{"compound": "MoZr5", "space_group": "P4/mmm, #123", "method": "r2SCAN meta-GGA", "permittivity at 633 nm (ε1)": -3.9, "permittivity at 633 nm (ε2)": 16}
{"compound": "SrSn2", "space_group": "P63mc", "method": "r2SCAN meta-GGA", "permittivity at 633 nm (ε1)": 21, "permittivity at 633 nm (ε2)": 17}